Relaxed structures from a DFT study of In on Ir's site at the 1/2⟨110⟩ edge dislocation in Ir (Fm-3m)

They can include metastable forms and reference structures, such as a clean host or a free molecule. Learned potentials proposed many of the starting structures, and made any amorphous part.

The defect in the dipole's cell (InIr743), relaxed in PBEsol with the first 502 atoms held:
744
Lattice="42.242 0 0 0.0701 26.5451 2.3458 0 0 9.383" pbc="T T T"
Ir 19.674 1.133 0.743
Ir 16.853 1.278 0.72
Ir 14.026 1.4 0.69
Ir 28.224 7.383 0.734
Ir 30.926 7.353 0.733
Ir 33.63 7.372 0.733
Ir 36.332 7.435 0.734
Ir 25.526 7.457 0.736
Ir 39.026 7.532 0.736
Ir 22.84 7.565 0.741
Ir 41.702 7.654 0.747
Ir 30.897 0.72 0.81
Ir 33.708 0.748 0.805
Ir 28.086 0.762 0.802
Ir 36.507 0.834 0.788
Ir 25.286 0.861 0.784
Ir 22.484 0.992 0.763
Ir 39.303 0.955 0.769
Ir 42.103 1.085 0.75
Ir 20.177 7.7 0.76
Ir 2.107 7.796 0.775
Ir 17.555 7.863 0.803
Ir 4.707 7.96 0.83
Ir 7.276 8.044 0.896
Ir 9.841 8.022 0.949
Ir 12.414 8.031 0.931
Ir 14.977 8.009 0.867
Ir 6.8 3.602 1.431
Ir 9.733 3.622 1.377
Ir 12.665 3.618 1.392
Ir 26.747 3.003 1.547
Ir 23.969 3.109 1.533
Ir 37.836 3.08 1.538
Ir 21.181 3.238 1.515
Ir 40.616 3.198 1.523
Ir 1.162 3.329 1.503
Ir 18.383 3.382 1.49
Ir 3.962 3.468 1.474
Ir 15.565 3.534 1.456
Ir 26.924 9.634 1.507
Ir 29.598 9.582 1.502
Ir 32.273 9.576 1.502
Ir 34.949 9.616 1.505
Ir 24.257 9.728 1.515
Ir 37.622 9.698 1.511
Ir 40.283 9.813 1.522
Ir 0.686 9.95 1.541
Ir 21.604 9.854 1.529
Ir 32.251 16.246 1.454
Ir 27.051 16.293 1.478
Ir 29.657 16.252 1.456
Ir 34.857 16.272 1.474
Ir 24.436 16.409 1.514
Ir 37.472 16.372 1.509
Ir 21.813 16.566 1.547
Ir 29.52 2.937 1.554
Ir 32.292 2.931 1.555
Ir 35.063 2.984 1.55
Ir 18.97 10.005 1.554
Ir 13.737 10.248 1.623
Ir 16.351 10.158 1.589
Ir 19.172 16.71 1.567
Ir 8.284 5.759 2.011
Ir 11.192 5.761 1.983
Ir 14.15 5.728 2.069
Ir 30.959 18.503 2.138
Ir 17.116 5.632 2.23
Ir 5.264 5.703 2.182
Ir 25.824 18.547 2.247
Ir 28.391 18.484 2.179
Ir 33.528 18.474 2.174
Ir 36.094 18.517 2.24
Ir 30.916 5.138 2.314
Ir 25.435 5.249 2.306
Ir 28.178 5.171 2.312
Ir 33.652 5.159 2.313
Ir 36.393 5.227 2.308
Ir 39.138 5.327 2.3
Ir 22.684 5.359 2.296
Ir 41.892 5.447 2.288
Ir 19.923 5.49 2.277
Ir 2.424 5.579 2.26
Ir 28.289 11.823 2.272
Ir 30.942 11.795 2.265
Ir 33.597 11.81 2.27
Ir 25.635 11.898 2.285
Ir 36.253 11.873 2.282
Ir 22.99 12.017 2.301
Ir 38.904 11.98 2.296
Ir 20.355 12.164 2.323
Ir 23.235 18.714 2.306
Ir 20.597 18.867 2.339
Ir 21.048 25.434 2.341
Ir 18.241 25.573 2.321
Ir 17.726 12.317 2.352
Ir 29.523 25.076 2.418
Ir 32.396 25.071 2.42
Ir 35.229 25.132 2.395
Ir 26.69 25.154 2.39
Ir 23.864 25.29 2.364
Ir 38.052 25.254 2.368
Ir 29.635 14.025 3.025
Ir 32.262 14.019 3.023
Ir 27.004 14.073 3.048
Ir 34.894 14.053 3.044
Ir 26.686 0.806 3.139
Ir 35.109 0.785 3.143
Ir 23.885 0.924 3.119
Ir 37.904 0.892 3.124
Ir 40.702 1.019 3.105
Ir 21.08 1.062 3.099
Ir 18.266 1.205 3.077
Ir 15.44 1.345 3.052
Ir 26.874 7.415 3.08
Ir 29.575 7.362 3.079
Ir 32.278 7.357 3.079
Ir 34.981 7.399 3.079
Ir 24.181 7.507 3.083
Ir 37.68 7.48 3.08
Ir 21.505 7.63 3.094
Ir 40.367 7.59 3.086
Ir 0.788 7.722 3.104
Ir 18.86 7.777 3.123
Ir 3.413 7.877 3.145
Ir 37.529 14.145 3.074
Ir 24.372 14.179 3.08
Ir 21.742 14.33 3.109
Ir 19.109 14.479 3.132
Ir 19.435 21.139 3.143
Ir 29.49 0.733 3.153
Ir 32.305 0.725 3.155
Ir 16.264 7.949 3.179
Ir 5.994 8.019 3.209
Ir 13.695 8.034 3.247
Ir 36.879 20.834 3.233
Ir 25.017 20.865 3.222
Ir 22.2 21.005 3.166
Ir 8.557 8.041 3.273
Ir 11.129 8.018 3.297
Ir 28.017 20.781 3.396
Ir 33.872 20.767 3.407
Ir 30.95 20.757 3.455
Ir 8.262 3.624 3.741
Ir 11.193 3.619 3.722
Ir 19.783 3.308 3.849
Ir 2.56 3.398 3.836
Ir 5.374 3.54 3.803
Ir 16.979 3.456 3.82
Ir 14.134 3.597 3.773
Ir 28.261 9.602 3.85
Ir 30.936 9.573 3.847
Ir 33.611 9.59 3.849
Ir 30.954 16.247 3.798
Ir 25.744 16.341 3.842
Ir 28.356 16.264 3.81
Ir 33.552 16.252 3.807
Ir 36.164 16.313 3.837
Ir 30.906 2.926 3.9
Ir 28.134 2.964 3.897
Ir 33.677 2.951 3.899
Ir 36.449 3.028 3.89
Ir 25.36 3.052 3.886
Ir 39.225 3.137 3.877
Ir 22.576 3.172 3.871
Ir 42.009 3.262 3.859
Ir 25.59 9.676 3.856
Ir 36.286 9.652 3.853
Ir 22.928 9.787 3.867
Ir 38.954 9.752 3.861
Ir 20.285 9.927 3.886
Ir 41.608 9.879 3.876
Ir 17.659 10.085 3.916
Ir 38.783 16.446 3.872
Ir 23.126 16.487 3.878
Ir 20.495 16.641 3.904
Ir 17.845 16.773 3.92
Ir 20.944 23.258 3.926
Ir 18.154 23.39 3.906
Ir 15.043 10.213 3.953
Ir 35.338 22.936 3.996
Ir 26.57 22.961 3.989
Ir 23.743 23.113 3.952
Ir 38.165 23.075 3.957
Ir 29.488 22.9 4.053
Ir 32.415 22.896 4.056
Ir 9.744 5.763 4.33
Ir 6.777 5.737 4.43
Ir 12.648 5.752 4.35
Ir 15.676 5.691 4.517
Ir 29.673 18.494 4.498
Ir 32.246 18.492 4.493
Ir 24.061 5.301 4.647
Ir 37.765 5.274 4.65
Ir 21.305 5.423 4.634
Ir 40.514 5.385 4.641
Ir 1.031 5.513 4.623
Ir 3.833 5.646 4.58
Ir 18.526 5.561 4.604
Ir 29.616 11.803 4.613
Ir 32.269 11.797 4.612
Ir 34.925 11.836 4.621
Ir 26.962 11.855 4.624
Ir 37.58 11.921 4.634
Ir 24.311 11.953 4.638
Ir 27.109 18.498 4.558
Ir 34.81 18.48 4.551
Ir 24.535 18.626 4.624
Ir 37.382 18.587 4.618
Ir 29.547 5.148 4.66
Ir 32.284 5.142 4.66
Ir 26.807 5.205 4.655
Ir 35.022 5.188 4.657
Ir 40.225 12.045 4.651
Ir 21.671 12.089 4.657
Ir 19.04 12.241 4.683
Ir 16.41 12.382 4.713
Ir 21.922 18.794 4.672
Ir 19.265 18.933 4.693
Ir 25.277 25.217 4.721
Ir 36.641 25.188 4.726
Ir 39.46 25.323 4.703
Ir 22.454 25.363 4.698
Ir 19.644 25.504 4.677
Ir 16.84 25.638 4.656
Ir 28.104 25.104 4.752
Ir 30.959 25.069 4.769
Ir 33.817 25.09 4.755
Ir 19.675 1.132 5.434
Ir 42.103 1.085 5.442
Ir 16.853 1.279 5.411
Ir 14.027 1.4 5.381
Ir 28.224 7.383 5.425
Ir 30.926 7.353 5.424
Ir 33.63 7.372 5.425
Ir 36.332 7.435 5.425
Ir 25.526 7.457 5.427
Ir 39.026 7.532 5.428
Ir 22.84 7.565 5.433
Ir 41.702 7.653 5.439
Ir 28.32 14.043 5.38
Ir 30.949 14.017 5.367
Ir 33.577 14.03 5.377
Ir 25.687 14.118 5.41
Ir 36.212 14.091 5.404
Ir 38.845 14.211 5.434
Ir 23.057 14.252 5.441
Ir 30.897 0.719 5.501
Ir 33.708 0.748 5.496
Ir 28.086 0.762 5.494
Ir 36.507 0.834 5.479
Ir 25.286 0.861 5.475
Ir 22.484 0.992 5.455
Ir 39.303 0.955 5.46
Ir 20.177 7.7 5.451
Ir 2.107 7.796 5.467
Ir 17.555 7.863 5.494
Ir 4.706 7.96 5.521
Ir 20.427 14.406 5.467
Ir 17.789 14.546 5.487
Ir 23.603 20.935 5.532
Ir 38.296 20.897 5.538
Ir 20.814 21.075 5.497
Ir 18.057 21.2 5.483
Ir 7.276 8.044 5.588
Ir 9.841 8.022 5.641
Ir 12.414 8.031 5.622
Ir 14.977 8.009 5.559
Ir 26.485 20.814 5.643
Ir 35.393 20.793 5.664
Ir 29.5 20.763 5.789
Ir 32.4 20.757 5.793
Ir 15.564 3.534 6.148
Ir 6.8 3.602 6.122
Ir 9.733 3.622 6.068
Ir 12.665 3.618 6.084
Ir 32.252 16.246 6.146
Ir 29.657 16.252 6.147
Ir 29.52 2.937 6.245
Ir 32.292 2.931 6.246
Ir 26.747 3.003 6.238
Ir 35.063 2.984 6.241
Ir 23.969 3.109 6.225
Ir 37.836 3.08 6.229
Ir 21.181 3.238 6.207
Ir 40.616 3.198 6.214
Ir 1.162 3.329 6.194
Ir 18.384 3.381 6.181
Ir 3.962 3.468 6.166
Ir 26.924 9.634 6.198
Ir 29.598 9.582 6.194
Ir 32.273 9.576 6.193
Ir 34.949 9.616 6.197
Ir 24.257 9.728 6.206
Ir 37.622 9.698 6.203
Ir 40.283 9.813 6.213
Ir 0.686 9.95 6.232
Ir 21.604 9.854 6.221
Ir 18.97 10.005 6.245
Ir 27.051 16.293 6.17
Ir 34.857 16.272 6.165
Ir 24.436 16.409 6.206
Ir 37.472 16.372 6.201
Ir 21.813 16.566 6.238
Ir 13.737 10.248 6.314
Ir 16.351 10.158 6.28
Ir 19.172 16.71 6.259
Ir 25.15 23.037 6.315
Ir 36.757 23.004 6.319
Ir 22.343 23.187 6.283
Ir 19.548 23.326 6.261
Ir 28.011 22.911 6.367
Ir 30.954 22.9 6.408
Ir 33.889 22.899 6.375
Ir 8.284 5.759 6.702
Ir 11.192 5.761 6.675
Ir 14.15 5.728 6.76
Ir 30.959 18.503 6.829
Ir 17.116 5.632 6.922
Ir 5.264 5.703 6.873
Ir 25.824 18.547 6.938
Ir 28.391 18.484 6.871
Ir 33.528 18.475 6.865
Ir 36.094 18.518 6.931
Ir 30.916 5.138 7.006
Ir 25.435 5.249 6.998
Ir 28.178 5.17 7.004
Ir 33.652 5.159 7.005
Ir 36.393 5.227 7
Ir 39.138 5.327 6.992
Ir 22.684 5.359 6.987
Ir 41.892 5.447 6.98
Ir 19.923 5.49 6.968
Ir 2.424 5.579 6.952
Ir 28.289 11.823 6.963
Ir 30.942 11.795 6.957
Ir 33.597 11.81 6.962
Ir 25.635 11.898 6.976
Ir 36.253 11.873 6.973
Ir 22.99 12.017 6.993
Ir 38.904 11.98 6.988
Ir 20.355 12.164 7.015
Ir 17.726 12.317 7.043
Ir 23.235 18.714 6.997
Ir 20.597 18.867 7.031
Ir 21.048 25.434 7.033
Ir 18.241 25.573 7.013
Ir 29.523 25.076 7.109
Ir 32.396 25.071 7.111
Ir 35.229 25.132 7.087
Ir 26.691 25.154 7.082
Ir 23.864 25.29 7.055
Ir 38.052 25.254 7.06
Ir 15.44 1.345 7.743
Ir 29.635 14.025 7.717
Ir 32.262 14.019 7.715
Ir 27.004 14.073 7.74
Ir 34.894 14.053 7.735
Ir 29.49 0.733 7.845
Ir 32.305 0.726 7.846
Ir 26.686 0.806 7.831
Ir 35.109 0.785 7.834
Ir 23.885 0.924 7.811
Ir 37.904 0.892 7.816
Ir 40.702 1.019 7.797
Ir 21.08 1.062 7.791
Ir 18.266 1.205 7.769
Ir 26.874 7.415 7.772
Ir 29.575 7.362 7.77
Ir 32.278 7.357 7.77
Ir 34.981 7.399 7.771
Ir 24.181 7.507 7.775
Ir 37.68 7.48 7.772
Ir 21.505 7.63 7.786
Ir 40.367 7.59 7.777
Ir 0.788 7.722 7.796
Ir 18.86 7.777 7.815
Ir 3.413 7.877 7.837
Ir 37.529 14.145 7.766
Ir 24.372 14.179 7.771
Ir 21.742 14.33 7.801
Ir 19.109 14.479 7.824
Ir 19.435 21.139 7.835
Ir 16.264 7.949 7.87
Ir 5.994 8.019 7.9
Ir 13.695 8.034 7.938
Ir 36.879 20.834 7.925
Ir 25.017 20.865 7.913
Ir 22.2 21.005 7.857
Ir 8.558 8.041 7.964
Ir 11.129 8.018 7.988
Ir 28.017 20.781 8.088
Ir 30.95 20.757 8.147
Ir 33.872 20.767 8.099
Ir 8.262 3.625 8.433
Ir 11.194 3.619 8.413
Ir 19.783 3.308 8.541
Ir 2.56 3.398 8.527
Ir 5.374 3.54 8.494
Ir 16.979 3.456 8.511
Ir 14.134 3.597 8.465
Ir 28.261 9.602 8.542
Ir 30.935 9.573 8.539
Ir 33.611 9.59 8.54
Ir 25.59 9.676 8.547
Ir 36.286 9.652 8.545
Ir 30.954 16.247 8.49
Ir 25.744 16.341 8.533
Ir 28.356 16.264 8.501
Ir 33.552 16.252 8.499
Ir 36.164 16.312 8.528
Ir 30.906 2.926 8.592
Ir 28.134 2.964 8.589
Ir 33.677 2.951 8.591
Ir 36.449 3.028 8.582
Ir 25.359 3.052 8.578
Ir 39.225 3.137 8.568
Ir 22.576 3.172 8.562
Ir 42.009 3.262 8.551
Ir 22.928 9.787 8.558
Ir 38.954 9.752 8.553
Ir 20.285 9.927 8.577
Ir 41.608 9.879 8.567
Ir 17.659 10.085 8.608
Ir 15.043 10.213 8.644
Ir 38.783 16.446 8.564
Ir 23.126 16.487 8.569
Ir 20.495 16.641 8.596
Ir 17.845 16.773 8.612
Ir 23.743 23.113 8.644
Ir 38.165 23.075 8.649
Ir 20.944 23.258 8.617
Ir 18.154 23.39 8.598
Ir 29.487 22.9 8.744
Ir 32.415 22.896 8.747
Ir 35.338 22.936 8.687
Ir 26.57 22.961 8.68
Ir 9.744 5.764 9.022
Ir 12.648 5.752 9.041
Ir 6.776 5.737 9.122
Ir 15.676 5.691 9.209
Ir 27.109 18.498 9.25
Ir 29.673 18.494 9.189
Ir 32.246 18.492 9.185
Ir 34.81 18.48 9.243
Ir 26.807 5.205 9.347
Ir 35.022 5.188 9.348
Ir 24.061 5.301 9.339
Ir 37.765 5.274 9.342
Ir 21.305 5.423 9.326
Ir 40.515 5.385 9.332
Ir 1.031 5.513 9.315
Ir 3.833 5.646 9.271
Ir 18.526 5.561 9.295
Ir 29.616 11.803 9.304
Ir 32.269 11.797 9.303
Ir 34.925 11.836 9.313
Ir 26.962 11.855 9.315
Ir 37.58 11.921 9.326
Ir 24.311 11.953 9.33
Ir 40.225 12.045 9.342
Ir 21.671 12.089 9.349
Ir 24.535 18.626 9.316
Ir 37.382 18.586 9.31
Ir 16.84 25.638 9.348
Ir 29.547 5.148 9.351
Ir 32.284 5.142 9.352
Ir 19.04 12.241 9.374
Ir 16.41 12.382 9.404
Ir 21.922 18.794 9.363
Ir 19.265 18.933 9.385
Ir 28.104 25.105 9.444
Ir 33.817 25.09 9.447
Ir 25.277 25.217 9.413
Ir 36.641 25.188 9.417
Ir 39.46 25.323 9.395
Ir 22.454 25.363 9.389
Ir 19.644 25.504 9.369
Ir 30.959 25.069 9.461
Ir 28.32 14.043 10.071
Ir 30.949 14.017 10.059
Ir 33.577 14.03 10.068
Ir 25.687 14.118 10.101
Ir 36.212 14.091 10.096
Ir 38.845 14.211 10.126
Ir 23.057 14.252 10.132
Ir 20.427 14.406 10.159
Ir 17.789 14.546 10.179
Ir 23.603 20.935 10.224
Ir 38.296 20.897 10.23
Ir 20.814 21.075 10.189
Ir 18.057 21.2 10.175
Ir 26.485 20.814 10.335
Ir 35.392 20.793 10.356
Ir 29.5 20.763 10.481
Ir 32.401 20.757 10.484
Ir 25.15 23.037 11.006
Ir 36.757 23.004 11.011
Ir 22.343 23.187 10.975
Ir 19.548 23.326 10.952
Ir 28.011 22.911 11.059
Ir 30.954 22.9 11.099
Ir 33.889 22.899 11.067
Ir 2.665 1.222 0.731
Ir 5.488 1.355 0.706
Ir 8.315 1.442 0.677
Ir 11.184 1.452 0.669
Ir 40.093 16.521 1.542
Ir 3.312 10.098 1.57
Ir 5.931 10.221 1.607
Ir 8.541 10.268 1.633
Ir 11.137 10.269 1.638
Ir 0.487 16.66 1.563
Ir 3.142 16.784 1.578
Ir 5.797 16.837 1.575
Ir 16.516 16.827 1.58
Ir 8.514 16.896 1.579
Ir 11.175 16.943 1.589
Ir 13.849 16.906 1.585
Ir 41.544 12.114 2.315
Ir 1.935 12.259 2.34
Ir 38.679 18.672 2.3
Ir 41.314 18.821 2.337
Ir 40.862 25.39 2.347
Ir 1.421 25.524 2.328
Ir 4.218 25.654 2.308
Ir 15.442 25.697 2.3
Ir 7.017 25.752 2.289
Ir 12.641 25.781 2.283
Ir 4.568 12.389 2.37
Ir 15.095 12.433 2.384
Ir 7.204 12.474 2.4
Ir 9.836 12.496 2.417
Ir 12.463 12.489 2.41
Ir 1.719 18.95 2.353
Ir 17.927 18.993 2.352
Ir 4.379 19.051 2.356
In 7.13 19.142 2.359
Ir 15.232 19.092 2.356
Ir 9.883 19.169 2.358
Ir 12.555 19.152 2.358
Ir 6.9 1.406 3.036
Ir 12.611 1.437 3.023
Ir 9.745 1.453 3.015
Ir 1.262 1.153 3.087
Ir 4.074 1.291 3.065
Ir 40.16 14.283 3.102
Ir 0.553 14.429 3.126
Ir 3.195 14.56 3.144
Ir 16.466 14.604 3.149
Ir 0.219 21.096 3.148
Ir 2.973 21.214 3.135
Ir 5.695 21.349 3.141
Ir 13.945 21.342 3.127
Ir 16.685 21.254 3.132
Ir 8.495 21.416 3.135
Ir 11.208 21.384 3.122
Ir 5.847 14.653 3.16
Ir 8.506 14.709 3.17
Ir 11.159 14.723 3.171
Ir 13.814 14.687 3.163
Ir 39.697 20.964 3.17
Ir 2.001 10.023 3.9
Ir 4.622 10.169 3.935
Ir 41.411 16.593 3.901
Ir 1.816 16.729 3.917
Ir 4.486 16.842 3.924
Ir 12.509 16.933 3.932
Ir 15.182 16.872 3.929
Ir 9.828 16.95 3.932
Ir 40.96 23.214 3.931
Ir 1.5 23.345 3.912
Ir 4.27 23.475 3.901
Ir 15.377 23.502 3.892
Ir 7.058 23.556 3.884
Ir 9.845 23.612 3.886
Ir 12.609 23.579 3.884
Ir 7.237 10.255 3.968
Ir 9.84 10.273 3.984
Ir 12.435 10.264 3.979
Ir 7.155 16.872 3.961
Ir 5.619 25.711 4.644
Ir 14.043 25.747 4.637
Ir 8.419 25.788 4.629
Ir 11.231 25.797 4.625
Ir 0.619 12.187 4.672
Ir 3.252 12.331 4.699
Ir 5.885 12.438 4.731
Ir 13.778 12.468 4.744
Ir 39.988 18.75 4.668
Ir 0.394 18.889 4.695
Ir 3.077 19.007 4.708
Ir 16.585 19.046 4.7
Ir 5.754 19.095 4.742
Ir 13.893 19.127 4.706
Ir 8.505 19.155 4.743
Ir 11.188 19.167 4.71
Ir 42.263 25.459 4.684
Ir 2.824 25.586 4.663
Ir 8.522 12.489 4.756
Ir 11.149 12.501 4.761
Ir 2.667 1.221 5.422
Ir 5.489 1.355 5.396
Ir 8.314 1.442 5.367
Ir 11.182 1.451 5.36
Ir 41.477 14.357 5.46
Ir 1.872 14.496 5.482
Ir 4.521 14.615 5.498
Ir 7.176 14.677 5.522
Ir 9.832 14.724 5.518
Ir 12.487 14.71 5.514
Ir 15.141 14.651 5.502
Ir 41.085 21.031 5.501
Ir 1.599 21.156 5.485
Ir 4.345 21.268 5.475
Ir 7.095 21.341 5.462
Ir 15.313 21.302 5.474
Ir 9.839 21.387 5.466
Ir 12.574 21.368 5.468
Ir 40.094 16.521 6.234
Ir 5.67 23.511 6.231
Ir 13.991 23.545 6.232
Ir 16.765 23.45 6.245
Ir 8.447 23.582 6.222
Ir 11.222 23.596 6.231
Ir 3.313 10.099 6.262
Ir 5.931 10.221 6.299
Ir 8.541 10.268 6.326
Ir 11.136 10.271 6.329
Ir 0.49 16.663 6.255
Ir 3.145 16.784 6.268
Ir 16.516 16.827 6.271
Ir 5.817 16.879 6.283
Ir 8.495 16.935 6.286
Ir 11.173 16.943 6.279
Ir 13.846 16.908 6.277
Ir 39.564 23.146 6.288
Ir 0.112 23.281 6.266
Ir 2.891 23.406 6.253
Ir 41.544 12.114 7.006
Ir 1.935 12.259 7.031
Ir 38.678 18.672 6.992
Ir 41.309 18.822 7.029
Ir 1.728 18.95 7.044
Ir 17.928 18.994 7.044
Ir 4.407 19.056 7.048
Ir 7.128 19.133 7.049
Ir 15.238 19.092 7.048
Ir 9.855 19.168 7.05
Ir 12.546 19.152 7.049
Ir 40.862 25.39 7.039
Ir 1.421 25.525 7.02
Ir 4.219 25.651 7.001
Ir 7.017 25.748 6.984
Ir 15.442 25.697 6.992
Ir 9.826 25.802 6.972
Ir 12.641 25.782 6.976
Ir 4.568 12.392 7.06
Ir 15.095 12.433 7.075
Ir 7.204 12.478 7.088
Ir 9.836 12.5 7.107
Ir 12.463 12.488 7.101
Ir 6.901 1.407 7.727
Ir 12.613 1.438 7.713
Ir 9.742 1.453 7.706
Ir 1.262 1.154 7.778
Ir 4.077 1.291 7.756
Ir 40.16 14.284 7.793
Ir 0.552 14.428 7.817
Ir 3.193 14.559 7.833
Ir 16.467 14.604 7.841
Ir 0.223 21.095 7.838
Ir 2.974 21.215 7.83
Ir 5.722 21.31 7.814
Ir 13.941 21.34 7.817
Ir 16.685 21.254 7.824
Ir 8.466 21.372 7.809
Ir 11.206 21.384 7.816
Ir 5.846 14.658 7.855
Ir 8.507 14.713 7.865
Ir 11.162 14.722 7.86
Ir 13.814 14.686 7.854
Ir 39.698 20.964 7.862
Ir 2.001 10.024 8.592
Ir 4.622 10.168 8.626
Ir 41.41 16.594 8.592
Ir 1.815 16.727 8.61
Ir 4.477 16.833 8.621
Ir 7.156 16.919 8.633
Ir 9.837 16.942 8.629
Ir 12.511 16.932 8.626
Ir 15.182 16.872 8.62
Ir 40.961 23.214 8.622
Ir 1.504 23.344 8.603
Ir 4.285 23.461 8.587
Ir 15.376 23.502 8.583
Ir 7.059 23.566 8.564
Ir 9.832 23.596 8.571
Ir 12.605 23.577 8.575
Ir 7.238 10.256 8.658
Ir 9.841 10.272 8.675
Ir 12.435 10.265 8.67
Ir 5.616 25.71 9.336
Ir 14.042 25.746 9.328
Ir 8.421 25.788 9.319
Ir 11.233 25.8 9.318
Ir 0.619 12.185 9.364
Ir 3.253 12.335 9.392
Ir 5.887 12.435 9.421
Ir 8.52 12.487 9.447
Ir 13.778 12.466 9.435
Ir 39.987 18.75 9.36
Ir 0.394 18.888 9.381
Ir 3.077 19.006 9.387
Ir 16.585 19.047 9.392
Ir 5.752 19.097 9.357
Ir 13.893 19.127 9.392
Ir 8.503 19.157 9.356
Ir 11.188 19.165 9.389
Ir 42.264 25.458 9.375
Ir 2.822 25.588 9.356
Ir 11.148 12.504 9.454
Ir 7.096 21.388 10.13
Ir 41.476 14.356 10.151
Ir 1.868 14.494 10.172
Ir 4.512 14.598 10.185
Ir 7.177 14.686 10.202
Ir 9.84 14.708 10.206
Ir 12.49 14.709 10.205
Ir 15.141 14.651 10.193
Ir 41.086 21.031 10.192
Ir 1.599 21.155 10.179
Ir 4.357 21.26 10.172
Ir 15.313 21.302 10.165
Ir 9.829 21.379 10.162
Ir 12.573 21.366 10.162
Ir 2.895 23.404 10.94
Ir 5.671 23.515 10.926
Ir 13.99 23.545 10.923
Ir 16.765 23.45 10.936
Ir 8.446 23.586 10.918
Ir 11.218 23.595 10.919
Ir 39.564 23.146 10.98
Ir 0.113 23.28 10.957
Ir 9.827 25.805 11.662
